Computed values

Task: estimate the r²SCAN result for tetragonal TbLuCu2O2Se2 (P4mm).
Answer: energy separation ΔE to the next valence band 0.00 eV

Q: What does r²SCAN give for tetragonal BaBe2N2 (I4/mcm)?
A: The energy separation ΔE to the next valence band is 0.04 eV.

Q: What does r2SCAN+rVV10 give for monoclinic BaCeBr6 (Cc)?
A: The energy separation ΔE to the next valence band is 0.00 eV.

Q: What does r²SCAN give for rhombohedral sodium hexanitritoiridate(III) (R-3m)?
A: The energy separation ΔE to the next valence band is 0.00 eV.

Q: What does r²SCAN give for Sr3ZnTa2O9 (P-3m1)?
A: The energy separation ΔE to the next valence band is 0.00 eV.

Task: estimate the r2SCAN+rVV10 result for C15H9BrClN2O3Re (P-1).
Answer: energy separation ΔE to the next valence band 0.00 eV

Task: estimate the r2SCAN+rVV10 result for C13H19NO5 (P21).
Answer: energy separation ΔE to the next valence band 0.02 eV

Q: What does r²SCAN give for tetragonal holmium oxide chloride (P4/nmm)?
A: The energy separation ΔE to the next valence band is 0.00 eV.

Q: What does r²SCAN give for monoclinic KNa2PO2S2 (C2)?
A: The energy separation ΔE to the next valence band is 0.29 eV.

Q: What does r²SCAN give for AcNbON2 (P4mm)?
A: The energy separation ΔE to the next valence band is 1.07 eV.

Q: What does r2SCAN+rVV10 give for monoclinic C13H21NO3 (P21)?
A: The energy separation ΔE to the next valence band is 0.05 eV.

Q: What does r2SCAN+rVV10 give for monoclinic SrGeSe3 (P21/c)?
A: The energy separation ΔE to the next valence band is 0.14 eV.

Task: estimate the r²SCAN result for trigonal Mg3Ta6O11 (P-3m1).
Answer: energy separation ΔE to the next valence band 0.00 eV

Q: What does r²SCAN give for orthorhombic BeSnN2 (Pna21)?
A: The energy separation ΔE to the next valence band is 0.04 eV.

Q: What does r2SCAN+rVV10 give for CsTlHgCl4 (P21/m)?
A: The energy separation ΔE to the next valence band is 0.00 eV.

Q: What does r2SCAN+rVV10 give for monoclinic K2SnSeS (P21/m)?
A: The energy separation ΔE to the next valence band is 0.27 eV.